Relaxed structures from a DFT study of interstitial N near the interface of amorphous HfO2 on amorphous In3GaZn2O8

They can include metastable forms and reference structures, such as a clean host or a free molecule. Learned potentials proposed many of the starting structures, and made any amorphous part.

A periodic cell (Ga10Hf40In30NO160Zn20, charge +1), relaxed in r2SCAN:
261
Lattice="11 0 0 0 11 0 0 0 26.6804" pbc="T T T"
In 1.714 9.235 0.214
O 4.413 5.62 0.373
O 4.128 0.169 0.584
Ga 0.842 4.122 0.715
O 3.479 8.208 0.671
In 9.637 1.893 0.893
O 10.469 5.512 0.903
Zn 4.81 1.913 1.045
O 0.331 7.857 1.12
O 7.342 9.909 1.127
N 6.347 8.89 1.187
O 6.971 5.596 1.641
In 9.784 9.425 1.76
O 0.834 10.295 1.819
O 0.503 2.71 1.946
O 1.918 5.08 1.965
In 3.63 6.455 2.116
In 4.518 9.627 2.093
Zn 7.198 0.531 2.245
Zn 5.894 4.185 2.342
O 9.196 0.372 2.415
In 1.733 1.056 2.421
O 6.284 2.316 2.423
In 8.888 5.287 2.384
Ga 0.677 6.471 2.372
O 8.856 7.576 2.355
O 3.468 2.24 2.51
Zn 6.894 7.517 2.47
O 9.034 3.203 2.755
O 4.975 7.693 3.135
O 2.054 7.365 3.226
O 3.03 10.512 3.3
Zn 2.974 3.874 3.409
O 4.585 4.986 3.491
O 5.78 10.787 3.478
O 10.577 5.784 3.684
Zn 4.34 1.036 3.887
In 1.551 9.193 3.912
Zn 7.63 2.491 3.954
In 10.908 3.539 4.015
O 10.408 9.221 3.96
O 0.625 1.367 4.285
O 7.923 5.633 4.309
In 9.892 0.193 4.538
In 9.21 7.445 4.551
O 7.161 8.117 4.636
In 5.557 6.536 4.829
O 7.942 0.716 4.898
O 1.804 3.886 4.906
In 6.569 9.941 5.296
O 3.5 1.425 5.524
O 6.993 3.092 5.687
O 9.735 3.634 5.698
Ga 8.046 4.651 5.885
O 3.723 6.838 5.879
O 1.822 9.126 5.957
In 1.526 1.329 6.257
O 4.695 9.69 6.345
In 2.532 5.181 6.374
O 6.263 5.475 6.414
O 10.675 0.107 6.522
O 9.787 7.965 6.482
Ga 3.354 8.422 6.72
Ga 4.217 0.406 6.912
Zn 5.448 3.539 6.918
In 7.608 1.417 6.959
Zn 0.197 9.195 6.991
O 7.443 10.329 7.155
O 5.553 1.528 7.427
O 8.735 5.322 7.497
O 0.914 5.571 7.529
O 3.774 4.135 7.591
In 10.498 3.998 7.721
O 2.672 0.341 7.869
Ga 9.091 7.085 7.906
O 0.832 2.331 7.965
O 9.048 2.306 8.1
Zn 6.453 5.989 8.231
O 2.985 8.078 8.52
In 10.318 0.592 8.588
O 7.503 7.593 8.723
O 6.329 4.004 8.813
O 0.489 9.749 8.87
Zn 1.368 6.708 9.052
In 7.008 9.693 9.084
O 10.341 7.046 9.263
Zn 2.082 2.047 9.425
Zn 5.401 1.296 9.451
In 2.596 9.928 9.512
In 4.342 4.418 9.636
O 4.904 10.375 9.582
O 7.27 1.135 9.696
O 9.051 10.033 9.716
In 8.009 3.323 9.786
O 10.018 4.236 9.827
O 5.34 6.353 9.816
O 3.973 2.411 9.923
O 2.664 5.652 10.208
Ga 10.481 8.793 10.28
O 10.429 1.225 10.539
In 3.762 7.354 10.701
O 1.255 7.938 10.74
O 2.271 0.511 10.774
Ga 9.77 5.92 10.777
In 6.988 7.078 11.094
O 6.575 9.09 11.121
O 1.637 3.005 11.199
O 7.979 5.266 11.154
In 8.534 0.553 11.252
O 9.14 7.673 11.343
O 3.474 9.159 11.601
Ga 5.104 10.13 11.579
In 10.602 3.049 11.665
O 8.485 2.677 11.784
Zn 0.737 0.384 11.885
In 3.56 1.933 11.979
O 4.053 4.084 12.061
In 2.038 4.841 12.085
O 10.801 9.691 12.082
O 5.423 0.884 12.221
O 10.865 5.268 12.16
O 5.241 6.826 12.485
In 1.367 8.347 12.799
Zn 8.088 4.247 12.887
O 8.02 10.655 13.001
In 9.124 8.794 13.131
O 10.805 1.487 13.198
Ga 4.99 5.144 13.201
O 2.307 6.494 13.391
O 2.615 1.008 13.609
O 6.409 4.13 13.713
O 5.21 9.853 13.663
O 1.202 3.89 13.929
O 7.664 7.604 13.945
O 10.686 7.567 13.924
Zn 5.813 8.023 13.986
Hf 6.404 0.375 14.218
O 9.261 4.628 14.36
Hf 0.063 5.642 14.354
Zn 3.401 10.367 14.358
Zn 9.841 0.676 14.747
Hf 1.191 2.035 14.726
O 2.271 8.764 14.705
O 5.213 1.918 15.025
O 4.359 5.277 14.965
Hf 3.153 6.927 15.343
O 8.17 0.212 15.403
Zn 8.287 6.713 15.494
O 0.568 10.99 15.459
O 10.398 2.401 15.714
Hf 5.871 3.863 15.686
O 4.896 7.981 15.688
O 1.512 5.834 15.877
O 7.55 2.702 16.249
O 10.014 5.956 16.243
O 5.895 10.769 16.177
O 2.446 2.393 16.292
O 7.045 5.373 16.333
O 3.222 10.696 16.306
Hf 9.227 3.903 16.351
Hf 1.44 9.69 16.673
Hf 4.379 1.242 16.801
O 7.685 7.926 16.99
Hf 5.882 8.935 17.235
Hf 7.854 0.844 17.286
O 4.832 3.37 17.325
O 2.556 7.748 17.265
O 10.868 8.251 17.306
O 0.021 4.037 17.622
Hf 0.615 6.341 17.633
O 9.621 10.676 17.832
Hf 1.815 3.132 18.019
O 8.572 4.552 18.194
O 5.991 1.26 18.261
Hf 7.043 5.965 18.331
O 5.316 7.29 18.331
Hf 9.129 8.739 18.278
O 7.319 10.024 18.449
O 1.786 10.291 18.53
O 9.011 1.953 18.559
O 3.361 1.864 18.677
O 2.15 5.039 18.662
O 4.736 9.774 18.77
Hf 3.505 8.098 19.128
O 0.69 1.888 19.163
Hf 5.237 2.948 19.384
Hf 9.947 3.621 19.434
O 8.323 7.12 19.411
O 6.039 4.757 19.472
O 10.664 5.859 19.473
Hf 10.052 0.424 19.707
O 1.496 7.646 19.693
Hf 2.6 0.471 20.011
O 10.128 9.174 20.001
Hf 6.289 10.997 20.087
O 6.798 2.157 20.516
O 3.69 6.564 20.462
Hf 1.601 5.734 20.559
O 4.576 0.976 20.685
O 8.687 4.506 20.761
O 3.054 9.522 20.778
O 8.273 10.873 20.824
O 0.568 3.983 20.894
O 0.696 0.033 20.963
O 9.716 2.084 21.029
O 4.263 3.613 21.051
Hf 9.361 6.353 21.083
Hf 0.823 8.963 21.211
O 2.355 1.848 21.597
O 6.066 9.722 21.663
O 0.213 6.901 21.883
Hf 0.461 2.229 22.015
Hf 7.563 3.279 21.977
Hf 4.517 5.439 21.992
O 8.104 7.667 21.969
O 6.508 5.013 22.393
O 2.416 5.583 22.424
Hf 8.203 9.617 22.443
Hf 4.221 9.128 22.545
Hf 4.138 2.128 22.589
O 10.296 9.346 22.738
O 2.147 8.485 22.822
O 5.13 7.262 22.866
O 4.087 0.06 23.097
O 8.95 5.496 23.074
O 6.117 2.27 23.199
O 0.494 0.801 23.567
O 4.142 4.091 23.557
Hf 7.235 6.644 23.579
O 8.574 2.769 23.665
O 0.332 3.315 23.731
Hf 1.47 6.803 23.707
O 7.235 8.686 24.121
O 8.706 10.781 24.131
O 3.175 1.923 24.554
Hf 9.615 4.301 24.606
Hf 10.695 10.252 24.574
O 4.104 9.062 24.674
O 0.066 5.846 24.878
O 5.842 5.955 25.017
O 2.978 6.283 24.973
Hf 7.034 2.204 25.087
O 0.62 8.352 25.13
Hf 3.943 0.077 25.154
O 6.017 0.306 25.171
Hf 1.08 1.966 25.154
O 8.486 6.438 25.425
Hf 3.896 4.272 25.504
O 1.938 10.744 25.496
Hf 4.529 7.366 25.68
Hf 7.523 10.035 25.658
O 8.018 3.838 25.874
O 10.758 0.717 26.122
O 5.361 2.982 26.153
O 10.63 3.251 26.181
Hf 10.207 7.146 26.158
O 9.441 9.172 26.238
O 2.194 3.522 26.262
Zn 7.028 5.404 26.431
O 7.973 1.102 26.543
O 6.223 8.486 26.51

A periodic cell (Ga10Hf40In30NO160Zn20, charge +3), relaxed in r2SCAN:
261
Lattice="11 0 0 0 11 0 0 0 26.6804" pbc="T T T"
O 5.868 8.391 0.085
In 1.623 9.248 0.227
O 5.003 0.146 0.517
In 9.441 1.908 0.743
Ga 0.88 4.175 0.737
O 3.339 8.17 0.711
O 4.738 5.494 0.84
O 10.551 5.483 0.961
Zn 5.247 2.044 1.139
O 6.705 4.751 1.188
O 0.111 7.946 1.165
O 8.547 7.1 1.4
N 5.842 5.615 1.458
O 7.546 9.669 1.527
In 9.686 9.594 1.69
Zn 6.849 7.814 1.827
O 0.718 10.344 1.823
In 1.968 1.048 1.871
O 1.962 5.274 1.935
In 4.671 9.604 1.863
O 0.826 2.775 1.992
In 8.746 5.258 2.323
Zn 7.204 0.386 2.449
O 3.672 2.229 2.414
O 9.222 3.269 2.402
Ga 0.543 6.545 2.385
In 3.483 6.683 2.386
O 9.224 0.577 2.461
O 6.492 2.294 2.653
O 5.168 7.806 2.928
O 3.071 10.512 2.918
Zn 2.91 3.834 3.192
O 1.83 7.489 3.354
O 5.712 10.646 3.513
O 4.457 5.045 3.677
O 10.271 6.029 3.664
In 1.443 9.459 3.722
Zn 5.86 3.734 3.792
O 10.22 9.214 3.82
Zn 4.245 0.895 3.853
Zn 8.111 2.43 3.869
In 10.997 3.279 3.897
O 7.397 5.241 3.97
O 0.698 1.207 4.271
In 9.891 0.182 4.562
O 7.336 8.051 4.625
O 1.754 4.03 4.718
In 5.676 6.627 4.714
In 9.336 7.535 4.74
O 7.916 0.662 4.892
O 9.376 3.331 5.183
In 6.602 9.869 5.281
O 3.504 1.359 5.516
O 6.736 3.118 5.588
O 3.73 6.967 5.629
Ga 7.932 4.62 5.735
O 1.815 9.461 5.771
In 2.582 5.26 6.186
In 1.536 1.071 6.251
O 4.725 9.688 6.313
O 6.405 5.67 6.381
O 10.596 0.058 6.543
Ga 3.281 8.514 6.509
O 9.878 8.057 6.62
Ga 4.256 0.39 6.925
In 7.564 1.425 6.889
Zn 5.407 3.517 7.002
O 9.04 5.326 7.061
Zn 0.34 9.219 7.06
O 7.414 10.327 7.154
O 5.55 1.543 7.469
O 3.826 4.363 7.535
O 0.996 5.505 7.456
In 10.588 3.97 7.747
O 2.726 0.292 7.917
O 0.832 2.253 7.899
Ga 9.148 6.987 7.902
O 9.022 2.385 7.971
Zn 6.252 6.095 8.206
O 2.739 8.12 8.22
In 10.231 0.598 8.562
O 7.555 7.489 8.724
O 6.319 4.117 8.793
O 0.472 9.814 8.907
Zn 1.451 6.713 8.97
In 7.014 9.618 9.059
O 10.399 6.987 9.263
Zn 2.11 1.931 9.359
Zn 5.411 1.273 9.482
In 4.285 4.47 9.625
In 2.612 9.786 9.551
O 4.973 10.347 9.575
O 7.298 1.238 9.678
O 9.014 10.032 9.707
In 7.969 3.341 9.773
O 9.975 4.247 9.778
O 3.978 2.438 9.873
O 5.241 6.449 9.86
O 2.618 5.668 10.246
Ga 10.485 8.8 10.257
O 10.387 1.226 10.504
O 1.306 8.034 10.712
O 2.3 0.463 10.751
Ga 9.778 5.917 10.786
In 6.991 7.055 11.039
O 6.648 9.082 11.147
In 8.491 0.555 11.247
O 1.63 2.971 11.171
O 7.987 5.257 11.178
In 3.732 7.195 11.165
O 9.162 7.668 11.321
In 10.584 3.036 11.607
O 3.527 9.168 11.599
Ga 5.152 10.107 11.567
Zn 0.729 0.391 11.819
O 8.479 2.686 11.785
In 3.554 1.908 11.931
O 4.056 4.088 12.061
In 2.014 4.79 12.109
O 10.776 9.708 12.079
O 5.438 0.876 12.204
O 10.85 5.23 12.169
O 5.385 6.778 12.572
In 1.331 8.377 12.797
Zn 8.06 4.217 12.911
O 8.041 10.684 13.029
In 9.117 8.795 13.105
O 10.842 1.517 13.157
O 2.586 6.61 13.188
Ga 4.988 5.098 13.253
O 2.651 1.014 13.609
O 5.21 9.844 13.677
O 6.401 4.097 13.789
O 10.707 7.512 13.873
O 1.239 3.948 13.96
Zn 5.869 8.043 14.048
O 7.72 7.685 14.073
Hf 6.377 0.398 14.215
O 9.206 4.605 14.415
Hf 10.979 5.602 14.377
Zn 3.396 10.366 14.368
Zn 9.803 0.743 14.672
Hf 1.209 2.048 14.695
O 2.235 8.78 14.703
O 4.331 5.294 14.996
O 5.226 1.929 15.086
Hf 3.165 6.983 15.33
O 8.116 0.393 15.386
O 0.526 10.988 15.39
Zn 8.289 6.716 15.576
O 10.446 2.438 15.675
O 4.895 7.995 15.734
Hf 5.85 3.897 15.755
O 1.501 5.935 15.834
O 2.492 2.387 16.245
O 5.873 10.743 16.191
O 10.007 5.949 16.267
O 7.512 2.785 16.357
Hf 9.258 3.869 16.423
O 6.988 5.426 16.402
O 3.165 10.684 16.356
Hf 1.354 9.743 16.651
Hf 4.366 1.214 16.817
O 7.655 7.927 17.081
Hf 7.85 0.9 17.297
O 2.531 7.811 17.314
O 10.839 8.266 17.342
Hf 5.858 8.95 17.283
O 4.704 3.441 17.368
O 0.158 4.115 17.606
Hf 0.629 6.377 17.648
O 9.571 10.664 17.654
Hf 2.028 3.294 17.94
O 8.654 4.629 18.234
O 5.98 1.282 18.278
O 9.245 2.041 18.3
Hf 9.098 8.795 18.328
Hf 7.097 6 18.375
O 5.308 7.309 18.416
O 7.296 10.059 18.516
O 1.39 10.605 18.502
O 3.4 1.86 18.676
O 2.199 5.189 18.734
O 4.625 9.799 18.77
O 0.894 2.086 19.093
Hf 3.505 8.072 19.171
Hf 10.515 0.508 19.278
Hf 5.245 2.98 19.385
Hf 10.079 3.651 19.433
O 6.119 4.748 19.489
O 10.688 5.861 19.54
O 8.354 7.178 19.51
O 1.466 7.708 19.782
O 10.15 9.393 19.943
Hf 2.611 0.546 20.047
Hf 6.247 10.976 20.139
O 6.817 2.202 20.485
O 3.682 6.645 20.604
O 4.569 1.034 20.747
O 9.897 1.928 20.739
Hf 1.532 5.768 20.653
O 8.747 4.466 20.764
O 2.962 9.585 20.78
O 0.752 0.104 21.012
O 0.549 3.979 21.028
O 4.285 3.703 21.058
O 7.981 10.82 21.079
Hf 9.32 6.34 21.157
Hf 0.72 9.02 21.252
O 2.337 1.917 21.605
O 5.827 9.588 21.695
Hf 7.469 3.407 21.904
Hf 0.402 2.11 22.04
O 0.135 6.939 21.954
Hf 4.434 5.52 22.083
O 7.989 7.582 22.114
O 6.419 5.133 22.449
Hf 7.911 9.549 22.549
Hf 4.122 2.164 22.564
O 2.343 5.672 22.552
Hf 4.007 9.234 22.614
O 10.076 9.352 22.742
O 2.002 8.544 22.884
O 8.914 5.407 23.078
O 3.957 0.145 23.167
O 6.155 2.296 23.197
O 8.783 2.663 23.274
O 4.786 7.341 23.282
O 4.058 4.072 23.495
O 0.603 0.655 23.705
O 0.407 3.233 23.784
Hf 7.259 6.542 23.765
Hf 1.417 6.856 23.869
O 8.499 10.864 24.15
O 7.121 8.521 24.369
Hf 9.733 4.198 24.512
Hf 10.431 10.207 24.55
Hf 7.469 1.611 24.622
O 3.219 2.038 24.588
O 6.071 0.089 24.84
O 3.813 9.272 24.838
O 10.938 5.922 24.927
O 5.664 5.765 25.133
O 2.917 6.243 25.236
O 0.564 8.514 25.216
Hf 4.097 0.261 25.265
Hf 1.112 1.905 25.27
Hf 3.863 4.142 25.402
O 8.361 5.999 25.468
Hf 4.52 7.501 25.475
O 8.239 3.261 25.657
Zn 6.806 4.429 25.898
O 10.685 0.608 26.107
O 5.345 2.98 26.108
O 9.211 9.1 26.139
Hf 7.22 9.842 26.069
O 10.699 3.194 26.221
O 2.207 3.526 26.312
Hf 9.891 7.072 26.34
O 2.308 0.332 26.427
O 7.805 0.839 26.579

A periodic cell (Ga10Hf40In30NO160Zn20, charge +2, net moment 1 μB), relaxed in r2SCAN:
261
Lattice="11 0 0 0 11 0 0 0 26.6804" pbc="T T T"
O 7.906 1.039 0.044
O 4.418 5.521 0.243
In 1.866 9.205 0.176
O 4.072 0.231 0.609
O 3.681 8.197 0.567
Ga 0.822 4.115 0.726
O 10.443 5.487 0.871
In 9.642 1.869 0.972
Zn 4.885 1.945 1.083
O 0.468 7.808 1.127
O 6.668 9.771 1.117
O 6.913 5.333 1.693
In 10.013 9.434 1.814
O 0.977 10.294 1.751
O 0.553 2.688 1.946
O 1.972 5.099 1.904
In 3.799 6.46 2.005
Zn 6.996 7.905 2.046
In 4.676 9.699 2.017
Zn 7.215 0.403 2.096
O 9.202 0.273 2.437
In 1.835 1.055 2.432
In 8.855 5.329 2.35
Ga 0.823 6.481 2.441
O 8.854 7.691 2.357
O 6.315 2.227 2.493
O 3.535 2.292 2.535
O 9.089 3.204 2.744
Zn 5.958 4.072 2.735
O 5.253 7.763 2.852
O 2.258 7.376 3.183
O 3.141 10.51 3.275
Zn 2.979 3.934 3.375
O 4.58 5.094 3.538
O 5.846 10.781 3.537
O 10.595 5.837 3.631
Zn 4.438 1.062 3.901
Zn 7.745 2.378 3.941
In 10.934 3.545 4.003
In 1.738 9.171 3.975
O 10.585 9.192 3.959
O 0.677 1.368 4.275
O 7.957 5.676 4.291
In 9.229 7.479 4.548
In 9.983 0.142 4.575
In 5.721 6.638 4.743
O 7.226 8.164 4.792
O 1.822 3.967 4.874
O 8.059 0.71 4.956
In 6.634 9.999 5.355
O 3.532 1.446 5.51
O 7.03 3.103 5.621
O 9.772 3.663 5.683
O 3.856 6.916 5.816
Ga 8.078 4.666 5.861
O 1.912 9.096 6.008
In 1.569 1.378 6.264
In 2.615 5.269 6.318
O 6.301 5.489 6.364
O 4.759 9.742 6.394
O 10.768 0.104 6.54
O 9.841 8.005 6.472
Ga 3.47 8.436 6.763
Ga 4.251 0.456 6.918
Zn 5.487 3.586 6.874
In 7.643 1.475 6.977
Zn 0.276 9.19 7.021
O 7.507 10.393 7.206
O 5.586 1.584 7.42
O 3.81 4.183 7.549
O 8.78 5.357 7.463
O 0.984 5.619 7.488
In 10.55 4.05 7.705
O 2.708 0.388 7.878
Ga 9.115 7.123 7.885
O 0.866 2.374 7.962
O 9.102 2.344 8.098
Zn 6.473 6.021 8.182
O 3.047 8.097 8.547
In 10.348 0.608 8.587
O 7.524 7.619 8.709
O 6.367 4.036 8.782
O 0.535 9.768 8.894
Zn 1.389 6.713 9.05
In 7.042 9.721 9.1
O 10.361 7.071 9.248
Zn 5.436 1.337 9.448
Zn 2.106 2.075 9.429
In 2.642 9.968 9.51
In 4.37 4.441 9.597
O 4.936 10.415 9.592
O 7.303 1.182 9.701
O 9.086 10.056 9.731
In 8.044 3.361 9.771
O 10.057 4.273 9.814
O 5.364 6.373 9.787
O 4 2.443 9.923
O 2.692 5.658 10.199
Ga 10.511 8.806 10.284
O 10.462 1.244 10.536
In 3.782 7.372 10.678
O 2.302 0.538 10.784
Ga 9.794 5.944 10.768
O 1.263 7.914 10.753
O 8 5.284 11.142
In 7.004 7.091 11.06
O 6.595 9.105 11.129
O 1.657 3.023 11.205
In 8.563 0.585 11.255
O 9.155 7.688 11.339
O 3.491 9.171 11.594
Ga 5.119 10.148 11.574
In 10.626 3.068 11.655
O 8.517 2.707 11.774
Zn 0.759 0.394 11.883
In 3.578 1.953 11.985
O 4.059 4.094 12.075
In 2.056 4.863 12.077
O 10.825 9.7 12.092
O 5.436 0.894 12.239
O 10.878 5.286 12.163
O 5.263 6.833 12.474
In 1.37 8.344 12.803
Zn 8.086 4.263 12.87
O 8.039 10.687 13.005
In 9.13 8.808 13.124
O 10.803 1.488 13.197
Ga 5.003 5.159 13.195
O 2.318 6.502 13.407
O 2.615 1.019 13.618
O 6.415 4.132 13.713
O 5.208 9.86 13.677
O 1.197 3.897 13.925
O 10.685 7.57 13.931
O 7.668 7.646 13.969
Zn 5.807 8.027 13.981
Hf 6.404 0.376 14.214
Hf 0.05 5.641 14.342
O 9.244 4.645 14.361
Zn 3.393 10.372 14.353
Zn 9.825 0.682 14.737
Hf 1.178 2.045 14.714
O 2.256 8.768 14.728
O 5.197 1.914 15.024
O 4.358 5.278 14.964
Hf 3.143 6.914 15.348
O 8.165 0.196 15.418
Zn 8.271 6.716 15.492
O 0.548 10.996 15.482
O 10.376 2.414 15.707
Hf 5.852 3.856 15.669
O 4.879 7.985 15.689
O 1.493 5.82 15.879
O 5.892 10.783 16.203
O 2.415 2.387 16.307
O 7.529 2.693 16.257
Hf 9.198 3.904 16.34
O 7.021 5.372 16.325
O 9.992 5.957 16.253
O 3.213 10.688 16.314
Hf 1.431 9.679 16.651
Hf 4.361 1.243 16.797
O 7.646 7.916 17.012
Hf 5.852 8.932 17.241
Hf 7.818 0.831 17.287
O 4.81 3.357 17.315
O 2.513 7.724 17.279
O 10.84 8.254 17.316
O 10.975 4.017 17.647
Hf 0.579 6.339 17.61
O 9.59 10.671 17.872
Hf 1.775 3.114 18.029
O 8.524 4.551 18.195
O 5.962 1.253 18.286
Hf 6.988 5.972 18.314
O 5.259 7.313 18.339
Hf 9.102 8.733 18.285
O 7.293 10.016 18.475
O 1.847 10.2 18.549
O 8.961 1.936 18.594
O 3.332 1.858 18.685
O 2.097 5.032 18.682
O 4.722 9.79 18.818
Hf 3.428 8.158 19.131
O 0.684 1.84 19.19
Hf 5.206 2.95 19.36
Hf 9.889 3.613 19.431
O 5.956 4.777 19.447
O 8.259 7.122 19.428
O 10.613 5.879 19.48
O 1.435 7.671 19.75
Hf 9.947 0.408 19.763
Hf 2.533 0.471 20.004
O 10.063 9.165 20.035
Hf 6.214 10.955 20.09
O 6.74 2.176 20.549
Hf 1.52 5.735 20.544
O 3.64 6.616 20.471
O 4.526 0.959 20.705
O 8.633 4.515 20.751
O 2.982 9.543 20.841
O 0.5 3.97 20.907
O 8.18 10.852 20.909
O 0.618 0.029 20.984
O 9.647 2.09 21.047
O 4.156 3.59 20.995
Hf 9.29 6.363 21.06
Hf 0.749 8.968 21.249
O 2.308 1.809 21.656
O 5.967 9.663 21.686
Hf 4.422 5.398 21.904
O 0.117 6.907 21.919
Hf 0.415 2.206 22.027
Hf 7.566 3.257 21.978
O 8.051 7.673 22.012
O 6.411 5.008 22.261
O 2.335 5.587 22.406
Hf 8.084 9.617 22.545
Hf 4.126 2.105 22.55
Hf 4.145 9.138 22.585
O 10.171 9.364 22.807
O 2.069 8.482 22.883
O 4.972 7.193 23.037
O 4.036 0.059 23.13
O 8.806 5.382 23.105
O 6.116 2.27 23.245
O 4.068 4.054 23.468
Hf 7.075 6.566 23.472
O 0.394 0.782 23.61
O 8.641 2.619 23.619
O 0.37 3.294 23.747
Hf 1.376 6.783 23.694
O 7.057 8.669 24.187
O 8.573 10.77 24.293
O 3.227 1.973 24.609
Hf 9.636 4.186 24.558
Hf 10.589 10.249 24.642
O 4.143 9.067 24.744
O 10.937 5.865 24.872
O 2.913 6.215 24.945
Hf 7.158 2.035 25.038
O 5.879 5.746 24.956
Hf 3.959 0.097 25.188
O 6.017 0.24 25.22
Hf 1.062 1.901 25.199
O 8.397 6.627 25.223
O 0.584 8.362 25.207
Hf 3.838 4.096 25.413
Hf 4.531 7.189 25.471
O 1.945 10.786 25.498
O 8.008 3.791 25.758
Hf 7.408 9.875 25.827
O 5.43 2.969 26.142
O 10.717 0.678 26.173
O 10.603 3.198 26.19
O 2.138 3.483 26.258
Hf 10.243 7.141 26.27
O 9.37 9.157 26.362
N 7.936 6.821 26.496
Zn 6.536 4.793 26.585
O 6.888 7.642 26.589
